Simulation summary

Within r²SCAN on HSE06 geometries, Mn on B's site in BN in F-43m (charge +2, spin 1, about Td symmetry, nucleus: B with 4 N at 1.54 to 1.58 Å, 2.63 Å from the atom with the most spin, mean of 12 alike) (remark: in a test radical the isotropic part was over 25% off the all-electron value) is found to have an isotropic ¹¹B hyperfine coupling constant of 7.71 MHz and a ¹¹B anisotropic hyperfine constant b (A∥ = a + 2b) of 1.76 MHz.